Calculated properties

## SrNaCO3F (space group P-6m2, hexagonal)
MS2 results
remark: doubtful
hole mass (harmonic mean over directions): 1.921 m_e

## MgTiCu4In2 (space group P4/mmm)
AM05 results
density of states within about 0.2 eV of the Fermi level: 0.343 states/eV per atom

## Ca2N2S (space group C2/c), +1.6% uniaxial strain along [010]
DFT-LDA results
density of states within about 0.2 eV of the Fermi level: 0.530 states/eV per atom
energy relative to the unstrained cell: 1.038 meV/atom
uniaxial stress, positive in tension: 1.118 GPa

## CdSn4Te5 (space group I4, tetragonal), fixed Sn4GeTe5 cell
HISS results
calculated band gap: 0.00 eV

## Pb4SeTe3 (space group P4/mmm, tetragonal)
r2SCAN meta-GGA results
energy of formation: -0.53 eV per atom

## pentacopper silicide (space group R32, rhombohedral)
r2SCAN meta-GGA results
lowest optical phonon at the zone centre (negative if imaginary): 107.4 cm⁻¹

## Al3InSb4 (space group Pmm2, orthorhombic), uniaxially strained by -1.6% along [100]
r2SCAN meta-GGA results
longest distance from Al to its first shell of neighbours: 2.692 Å
mean transverse strain: 0.398 %

## RhNaRb2I2Br4 (space group C2/m, monoclinic)
DFT-LDA results
highest zone-centre vibration of the computed cell: 258.7 cm⁻¹